Computed values

* RbAgPS3 [#12]: r2SCAN+rVV10 mean atoms-in-molecules (AIM) charge on Rb 0.83 e, mean atoms-in-molecules (AIM) charge on Ag 0.34 e, mean atoms-in-molecules (AIM) charge on P 1.32 e, mean atoms-in-molecules (AIM) charge on S -0.83 e
* K2HgPt(CN)6·2H2O [#14]: r2SCAN+rVV10 shifted to the HSE06 gap refractive index in the long-wavelength limit 1.73, optical dielectric constant 2.99, RI at 589 nm 1.77, birefringence in the long-wavelength limit 0.186, birefringence (λ = 589 nm) 0.171, Abbe number 23
* Cs4RbU3O12 [#229]: DFT (r2SCAN) mean atoms-in-molecules (AIM) charge on Cs 0.86 e, mean atoms-in-molecules (AIM) charge on Rb 0.87 e, mean atoms-in-molecules (AIM) charge on U 2.98 e, mean atoms-in-molecules (AIM) charge on O -1.10 e
* Ba3BiP [#62]: r2SCAN+rVV10 effective mass of holes in the a direction 1.4 m₀, hole effective mass along b 1.8 m₀, effective hole mass along the crystallographic c axis 1.8 m₀
* TlAcBi2O6 [#146]: DFT (r2SCAN) electron eff. mass (ab plane) 2.6 m₀, effective mass of electrons along the crystallographic c axis 4.7 m₀
* AgCuPSe4 [I-4]: r2SCAN+rVV10 wavelength at the reflectance minimum 460 nm, R_min at the reflectivity dip 21 %
* TlMnVCl6 [#5]: r2SCAN+U+rVV10 n(Tl 6s) per atom summed over filled states 2.0, occupied Tl 6s band center relative to the valence band maximum -3.27 eV, n(Tl 6p) per atom summed over filled states 0.7, n(Mn 3d) per atom summed over filled states 5.2, occupied Mn 3d band center relative to the valence band maximum -2.95 eV, n(V 3d) per atom summed over filled states 3.4
* Sc3Pd3Al2 [#193]: DFT (r2SCAN) n(Sc 3d) per atom summed over filled states 1.8, occupied Sc 3d band center relative to the Fermi level -1.88 eV, n(Pd 4d) per atom summed over filled states 9.3, occupied Pd 4d band center relative to the Fermi level -3.89 eV, n(Al 3p) per atom summed over filled states 2.5, occupied Al 3p band center relative to the Fermi level -3.36 eV